First-principles data

At the RPBE//rev-vdW-DF2 level, the reaction Ir(cod)(Cp)* → Ir(cyclo[CCHCHCHCH])(cod)* + H* on Ir(211) (cod: 1,5-cyclooctadiene) (remark: this method puts whole depositions too far uphill) shows a ΔE of reaction with adsorbates at infinite separation of -2.61 eV.
At the r2SCAN+rVV10//rev-vdW-DF2 level, IrCl(ads) → Ir(ads) + Cl(ads) on mixed Al/Ir-terminated IrAl(110) (remark: this method puts whole depositions too far uphill) shows a ΔE of reaction with adsorbates at infinite separation of 0.60 eV.
According to RPBE//r2SCAN+rVV10, the etch step (*Si)SiF3 → *SiF + SiF2(g) (SiF2 leaving; once the site has reacted with 2 F2) on Si(100)-(2×1) slab fully F-capped at the dimers, one F per dimer atom (cell area 1.18 nm²) (remark: not checked against measurements) has a surface reaction energy before product desorption of 1.60 eV.
According to RPBE//rev-vdW-DF2, the reaction Ru(C6H6)* + O* → Ru* + cyclo[CH(O)CHCHCHCHCH]* on Ru(0001) (remark: this method puts whole depositions too far uphill) has a ΔE of reaction with adsorbates at infinite separation of 1.57 eV.
At the rev-vdW-DF2//r2SCAN+rVV10 level, the etch step *Hf + *OH + HF(g) + NH3(g) → *Hf-F + H2O(g) + NH3(g) (HF turning OH into H2O, with NH3 as the proton's relay) on hydroxylated m-HfO2(-111) with 2.3 terminal and 2.3 bridging OH plus 2.3 H2O per nm² (cell area 1.31 nm²) (remark: not checked against measurements; the product is barely a minimum) shows a reaction energy with products still adsorbed, relative to the separated reactants of -1.88 eV.
At the r2SCAN+rVV10 level, the reaction O-H* + HfCl4 → O-HfCl3* + HCl on SiOCH, modeled as methylated amorphous SiO2 with 2.8 Si-CH3 and 1.4 OH per nm² (supercell area of 1.45 nm²) (remark: not checked against measurements; one patch of a glass that a learned potential made; the slab may have a lower form) shows an adsorbed-product state energy with respect to the isolated reactants of -0.51 eV, an E(separated products) − E(separated reactants) of -0.18 eV, a reaction energy between isolated reactants and isolated products, surface annealed of -0.28 eV and a desorption energy of the gaseous by-product of 0.34 eV.
According to rev-vdW-DF2, CH3CH2CH3* → CH3CH2CH2* + H* on the N-terminated ε-TaN(10-11) surface (remark: not checked against measurements) has a ΔE of reaction with adsorbates at infinite separation of -0.97 eV.
At the rev-vdW-DF2//r2SCAN+rVV10 level, the reaction O-H* + MoCl5 → O-MoCl4* + HCl on a-TiO2 with a surface OH coverage of 4.1 per nm² (supercell area of 1.46 nm²) (remark: not checked against measurements; one patch of a glass that a learned potential made) shows an adsorbed-product state energy with respect to the isolated reactants of -1.50 eV, an E(separated products) − E(separated reactants) of -1.15 eV and a desorption energy of the gaseous by-product of 0.35 eV.
At the r2SCAN+rVV10//rev-vdW-DF2 level, HCO* dissociation into CO* and H* on the Si-terminated C49-TiSi2(021) surface (a < c < b) (remark: not checked against measurements) shows a ΔE of reaction with adsorbates at infinite separation of -0.03 eV.
According to RPBE//rev-vdW-DF2, the reaction Ti(N(CH3)2)2(NH2)Cl* → Ti(N(CH3)2)2Cl* + NH2* on N/Ti-terminated TiN(100) (remark: this method puts whole depositions too far uphill) has a ΔE of reaction with adsorbates at infinite separation of 1.07 eV.
According to RPBE//r2SCAN+rVV10, the reaction Si(nBu)(OH)3 → C4H11O3Si* + H* (by O-H scission; Si(nBu)(OH)3 = butyltrihydroxysilane) on bare tungsten(110) (supercell area of 1.13 nm²) (remark: not checked against measurements) has a ΔE, separated reactants → adsorbed products, annealed surface of -1.40 eV.
According to rev-vdW-DF2, the reaction CHCHCCHCH* → CHCHC* + C2H2* on Si-terminated NiSi2(111) (remark: not checked against measurements) has a ΔE of reaction with adsorbates at infinite separation of 0.92 eV.
At the r2SCAN+rVV10//rev-vdW-DF2 level, SiH2_ad → SiH_ad + H_ad on PtSi (011) (Si-terminated, axes b < a < c) (remark: not checked against measurements) shows a ΔE of reaction with adsorbates at infinite separation of -0.42 eV.
According to optB88-vdW//rev-vdW-DF2, the surface dissociation step AlHI* + * → AlH* + I* on Al/Sc-terminated Al3Sc(111) (remark: this method puts whole depositions too far uphill) has a ΔE of reaction with adsorbates at infinite separation of -0.12 eV.
According to RPBE//rev-vdW-DF2, the reaction Sc(CH3NC(CH3)NCH2)(Me-amd)* → Sc(Me-amd)* + CH3NC(CH3)NCH2* on Sc/Si-terminated ScSi(010) (axes c < a < b) (Me-amd: N,N'-dimethylacetamidinate) (remark: this method puts whole depositions too far uphill; the program warned about an electronic state) has a ΔE of reaction with adsorbates at infinite separation of 1.36 eV.
At the RPBE//r2SCAN+rVV10 level, the reaction O-AlMe(OiPr)* → O-AlMe(OH)* + MeCH=CH2 (alkene elimination; following O-H* + AlMe2(OiPr) → O-AlMe(OiPr)* + CH4; the grafted Al is bonded to one O and one OH of the surface) on hydroxylated α-Al2O3(0001) surface (15.3 bridging OH nm⁻²) (surface supercell of 1.37 nm²) (remark: not checked against measurements) shows a ΔE_rxn (separated products) of 0.22 eV, a ΔE_rxn (adsorbed products, before desorption) of 0.39 eV and a desorption energy of the gaseous product of -0.17 eV.
According to ωB97M-V//r2SCAN+rVV10, the reaction N-H* + Ru(tmm)(CO)3 → N-Ru(CO)3(tmm·H)* (Ru(tmm)(CO)3 = tricarbonyl(trimethylenemethane)ruthenium) at a full inhibitor layer of butanoic acid (bound by nPrCOOH + NH2* → C4H7O2* + NH3; 4.3 per nm²), less one molecule per cell, on a-Si3N4 with an areal density of 4.3 per nm² for NH2 and 4.3 per nm² for NH (supercell area of 1.16 nm²) (remark: not checked against measurements; its edge-sharing tetrahedra may be unusually reactive; one patch of a glass that a learned potential made; the slab has a lower form) has an adsorbed-product state energy with respect to the isolated reactants of 1.08 eV.
At the rev-vdW-DF2 level, the decomposition of adsorbed SiH2 to adsorbed SiH and adsorbed H on silicon-terminated TiSi(210) (indexed with b < c < a) (remark: not checked against measurements) shows a ΔE of reaction with adsorbates at infinite separation of 0.24 eV.
At the rev-vdW-DF2//r2SCAN+rVV10 level, the ligand transfer F* + AlCl(CH3)2 → Cl* + AlF(CH3)2, which hands Cl to a top Hf atom (originally bonded to 6 F) on amorphous HfF4 model (cell area 1.39 nm²) (remark: not checked against measurements; one site of one small amorphous model) shows an energy of reaction between the separated reactants and the separated products of -0.03 eV, a reaction energy with products still adsorbed, relative to the separated reactants of -1.24 eV and a product desorption energy of 1.22 eV.
According to RPBE//rev-vdW-DF2, CH3C(CH2)O(a) → CH3CCH2(a) + O(a) on the Mo(110) facet (remark: not checked against measurements) has a ΔE of reaction with adsorbates at infinite separation of -1.41 eV.
According to rev-vdW-DF2, the surface reaction CH3NHC* → CH3NC* + H* on the Si-terminated MnP-type RhSi(011) surface (axes b < a < c) (remark: not checked against measurements) has a ΔE of reaction with adsorbates at infinite separation of -0.08 eV.
According to optB88-vdW//rev-vdW-DF2, the dissociation of adsorbed NO into adsorbed N and O on Al/Rh-terminated RhAl(110) (remark: not checked against measurements) has a ΔE of reaction with adsorbates at infinite separation of -2.43 eV.
According to r2SCAN+rVV10//rev-vdW-DF2, CH3C(C)CH3(a) → CH3C(C)CH2(a) + H(a) on the Rh(111) facet (remark: not checked against measurements; the slab's lower magnetic state isn't used) has a ΔE of reaction with adsorbates at infinite separation of -0.02 eV.
At the optB88-vdW//rev-vdW-DF2 level, the surface reaction CH3N(C)CH2CCH2(ads) + O(ads) → CH3N(C)CH2CCH(ads) + OH(ads) on Ni(111) (remark: not checked against measurements) shows a ΔE of reaction with adsorbates at infinite separation of -0.50 eV.
At the r2SCAN+rVV10//rev-vdW-DF2 level, the reaction CH3CCHC(CH3)O* → CH3C(CH)O* + CH3C* on Al/Co-terminated CoAl(110) (remark: not checked against measurements; the slab's lower magnetic state isn't used) shows a ΔE of reaction with adsorbates at infinite separation of -0.50 eV.
At the r2SCAN+rVV10//rev-vdW-DF2 level, SiH2I2(a) → SiH2I(a) + I(a) on the Cu(111) facet (remark: not checked against measurements; an adsorbate has partly split) shows a ΔE of reaction with adsorbates at infinite separation of -0.14 eV.
According to r2SCAN+rVV10//rev-vdW-DF2, the reaction Nb(CH3)3Cl2* + SiH3* → Nb(CH3)3Cl* + SiH3Cl* on Si-terminated NbSi2(10-12) (remark: this method puts whole depositions too far uphill) has a ΔE of reaction with adsorbates at infinite separation of -0.10 eV.
At the r2SCAN+rVV10 level, the reaction SiH2* → SiH* + H* (decomposition of an adsorbed fragment; the group's H moves to a surface Si atom that is two bonds from its site) bridging the two atoms of one dimer (Si and Si) on otherwise bare Si(001)-(2×1) with one P atom immediately beneath the site (surface supercell of 2.36 nm²) (remark: not checked against measurements) shows an energy of reaction of -0.18 eV.
According to ωB97M-V//r2SCAN+rVV10, the reaction Si-H* + AsH3 → Si-AsH2* + H2 on H/Si0.5Ge0.5(100)-(2×1) (two H per dimer, one on each atom) (supercell area of 1.22 nm²) (remark: not checked against measurements; one random arrangement of the alloy) has an adsorbed-product state energy with respect to the isolated reactants of -0.40 eV, an E(separated products) − E(separated reactants) of -0.36 eV and a desorption energy of the gaseous by-product of 0.04 eV.
At the optB88-vdW//rev-vdW-DF2 level, Ti(CH3CH(CH3)O)3 → Ti(CH3CH(CH3)O)2 + CH3CH(CH3)O (all species adsorbed, Al3Ti(110), Al termination) (remark: this method puts whole depositions too far uphill) shows a ΔE of reaction with adsorbates at infinite separation of 0.51 eV.
According to PBE0-D3(BJ) on r2SCAN+rVV10 geometries, the reaction Si-O + HCl → Si-Cl + H-O of one molecule with one Si-O bond in organosilicate glass (SiCOH) with CH2 as a quarter of its bridges (modelled as Si32C16O48H32) (at one 1.63 Å bond picked as typical, with the attacked Si bonded to 3 O and 1 C, and the leaving O to 2 Si at an angle of 140° to the bond) (remark: the same calculation in r2SCAN+rVV10 missed its lab check on reaction energies; the glass is a bond-switching model; the attacked bond doesn't fully break) has a reaction energy relative to the gas-phase molecule and the pristine glass (negative = exothermic) of 1.03 eV.
At the r2SCAN+rVV10//rev-vdW-DF2 level, SiHCl2(a) → SiHCl(a) + Cl(a) on the Si-terminated (10-12) face of TaSi2 (remark: not checked against measurements) shows a ΔE of reaction with adsorbates at infinite separation of -0.60 eV.